Calculated properties

formula & symmetry & case & method & remark & result \\
\hline
gas-phase dissociative electron attachment e⁻ + SiH3(CH2SiMe3) → SiH2(CH2SiMe3) + H⁻ & - & - & PBE0-D3(BJ)//ωB97X-D3(BJ) & not checked against measurements & thermochemical threshold E_th(0 K) 3.10 eV \\
Cr segregated at the Σ7 (21-30)[0001] symmetric tilt grain boundary in hcp Ru & - & on a Ru site at a distance of 2.0 Å from the grain boundary plane, 1 solute atom per 0.61 nm² of boundary & DFT-r2SCAN & this method missed its lab check & energy change on moving the solute from a substitutional site in bulk Ru to the segregation site -0.10 eV \\
the third transition state in the aqueous cleavage of the Si-N bond of Si(NHSiH3)3-NH2 (a cluster model of silicon nitride) by HF with HCl & - & 3 further explicit waters, etchant at 1 mol/L, its parts already together, associative path; at this point: Si-N breaks & ωB97M-V/SMD//B3LYP-D4 & - & Wiberg bond order between the central Si and the leaving N 0.11; intrinsic atomic orbital partial charge on the central silicon atom 1.83 e; IAO partial charge of the leaving nitrogen atom -0.85 e \\
gas-phase dissociative ionization e⁻ + HfCl2(NEt2) → HfCl2⁺ + NEt2 + 2 e⁻ & - & - & ωB97M-V//ωB97X-D3(BJ) & not checked against measurements & thermochemical threshold E_th(0 K) 11.58 eV \\
two-atom system of uncharged Rb and Cs in free space & - & lowest-energy state found, separate α and β spatial orbitals & scalar-relativistic MP2 & unlike r2SCAN's & twice the total spin projection (2S_z) at 0.6 Å 4; twice the total spin projection (2S_z) at 1.3 Å 2; twice the total spin projection (2S_z) at 1.5 Å 0.00 \\
surface-hydroxylated m-HfO2(-111) (2.3 OH_t and 2.3 OH_br per nm²) & - & Si atom (bonded to O and 3 C) of intact adsorbed SiMe3(OEt), surface coverage 0.76 nm⁻² & r²SCAN ΔSCF on r²SCAN+rVV10 geometries & its lab check passed, but had no case like this & BE(Si 2p3/2) relative to E_vac of the surface prior to adsorption (single-line experimental calibration) 106.41 eV \\
CH4(ads) → CH3(ads) + H(ads) on Si-terminated PtSi(011) (axes b < a < c) & - & - & harmonic transition-state theory on RPBE//rev-vdW-DF2 & - & log10 k_f(200 °C) in s⁻¹ -3.5; log10 k_f(300 °C) in s⁻¹ -1.1; log10 k_f(400 °C) in s⁻¹ 0.6; log10 of the reverse reaction rate per site in s⁻¹ at unit coverages and 300 °C -7.3; log10 of the reactive sticking probability at 300 °C -14.6 \\
orthorhombic GaNi2Lu6 & Immm & relaxed using the r2SCAN functional, a the shortest axis and c the longest & r²SCAN with spin–orbit coupling & - & (ρ₀λ)_a, constant mean free path 27.1 ×10⁻¹⁶ Ω m²; (ρ₀λ)_b, constant mean free path 37.6 ×10⁻¹⁶ Ω m²; resistivity–mean free path product for transport along c, constant-λ approximation 51.2 ×10⁻¹⁶ Ω m²; product of bulk resistivity and electron mean free path ρ_0λ (constant λ, conductivity averaged over directions) 36.2 ×10⁻¹⁶ Ω m² \\
4H-SiC & P63mc & titanium-on-silicon substitution adjacent to interstitial nitrogen (Ti(Si)–N(i)), 4H polytype, charge state -1, point group Cs & HSE06 at r²SCAN's lattice & - & N-C bond distance at the defect site 1.375 Å \\
nickel-doped ZrO2 in the polar Pca2_1 phase, Ni on 6.25% of cation sites with compensating V_O on 3.12% of O sites & - & 0 GPa, Zr30Ni2O62 quasirandom supercell, single configuration, single domain, 1-axis on the long axis, 3-axis on the polarization vector as defined from cubic fluorite & DFT-r2SCAN & not checked against measurements & stiffness tensor element c11 308 GPa; stiffness tensor element c22 365 GPa; stiffness tensor element c33 372 GPa; stiffness tensor element c23 128 GPa; stiffness tensor element c13 94 GPa; stiffness tensor element c12 125 GPa \\
gas-phase reaction SiHMe(OEt)2 → SiMe(OEt) + EtOH & - & - & ωB97M(2)//PBE0-D3(BJ) & not checked against measurements & H_TS − H_reactants at 298 K, single step 327.8 kJ mol⁻¹ \\
NH2/NH-terminated β-Si3N4(0001) (6.0 NH2 nm⁻², 6.0 NH nm⁻²) & - & reaction N-H* + MoCl5 → N-MoCl4* + HCl (first ligand exchange), 1.50 nm² supercell & HSE06-D3(BJ)//r²SCAN+rVV10 & not checked against measurements & reactant adsorption energy (negative if bound) -1.53 eV; ΔE_rxn from the separated reactants to the adsorbed products, prior to desorption -1.39 eV \\